Simulation summary

1. non-crystalline SiO₂ with 4.1 surface OH groups per square nanometer, MoO2Cl2 adsorbed on a full inhibitor layer of tris(dimethylamino)(methyl)silane (bound by SiMe(NMe2)3 + H* → SiC5H15N2* + C2H7N; 1.4 per nm²), cell footprint 1.45 nm², gas pressure set to 10 Pa: transition-state theory on r2SCAN+rVV10 (remark: not checked against measurements; one patch of a glass that a learned potential made; the slab has a lower form; with estimated vibrations) log10 of the equilibrium fractional coverage by the intact molecule, ignoring reactions (400 °C) -9.6